crystal & system & functional & average H–Cd bond length (2 bonds of the defect H, 64-site supercell, single k-point) [Å] & total magnetic moment (spin contribution) [μ_B] \\
\hline
cadmium(II) telluride & H in an interstitial position, charge -1, C2v symmetry & r²SCAN & 1.950 & 0 \\